First-principles data

Compound  Space group  Method  Result
O2 Rb2 Se2 U1  C2/m, #12  r²SCAN+rVV10  closest U–O contact distance 1.82 Å; closest U–Se contact distance 2.85 Å; closest Rb–O contact distance 2.88 Å
Li2Zr(PO4)2  P-3  r²SCAN  closest P–O contact distance 1.47 Å; closest Li–O contact distance 1.80 Å; closest Zr–O contact distance 2.10 Å